DFT results

r²SCAN gives W replacing Ag (W_Ag) in φ-AgIn2 (site fraction 1/8) a substitution energy of 2.4 eV.

HSE predicts that a ZnSnPSb(0 1 0) slab (space group Cc) (4.2 Å thick) has a mean distance to the nearest neighbour of 2.455 Å, a distance between the film's outermost nuclei of 2.844 Å and a shortest distance between two atoms of 2.328 Å.

PET-OMAD-S (machine-learned potential) predicts that a NbCoB2(0 1 0) slab (space group Pnma) (4.7 Å thick) has a surface energy of 3.3 J/m2.

GGA-PBEsol predicts that Pb8Se3Te2S3 (space group P2/m) (remark: doubtful: the cell and its end members may not have kept one structure) has an energy of mixing from Pb8Se3Te5 and Pb8Se3S5 in the P2/m structure of 33.44 meV/atom.

r²SCAN gives a neutral vacant Rh site (Va_Rh) in Rh2Cd5 (space group Pbam) (28-site supercell, μ_Rh at the Rh-rich limit) a formation energy of 1.0 eV.

r²SCAN gives Ga replacing W (Ga_W) in WMoS2Se2 (space group Pmn21) (site fraction 1/4) (remark: doubtful: it includes the strain energy of another functional's geometry) a substitution energy of 4.1 eV.

r²SCAN predicts that a HfV6Ge6(10-11) slab (space group P6/mmm) (3.9 Å thick) has a surface energy of 1.7 J/m2.

HSE gives a neutral interstitial Kr atom (Kr_i) in H4CoO2Br2 (space group C2/m) (supercell size: 27 atoms) a theoretical gap between filled and empty levels of 3.631 eV, a net spin moment of the cell of 9 μB and a largest spin moment on one atom of 2.622 μB.